According to the study of a defect (r2SCAN+rVV10, against HSE06's band edges), interstitial Mn in Ga4Sb3As [P-43m] has a defect formation energy E_f (E_F at midgap, most favorable chemical potentials) of 1.47 eV and a midgap interstitial formation energy E_form relative to the elemental phase of 1.18 eV.